According to r²SCAN, Ta4Ba3O12 in No. 229 has a ρ_calc of 8.33 g/cm³, a ΔE vs. competing phases of 26 meV per atom, a cohesive energy (E_coh) of 7.00 eV/atom and a density of states at the Fermi level of 0.18 per eV per atom.
At the r2SCAN+rVV10 level, CuCaAs in No. 194 shows a ρ_calc of 5.05 g/cm³, a ΔE vs. competing phases of -86 meV per atom and a cohesive energy (E_coh) of 4.08 eV/atom.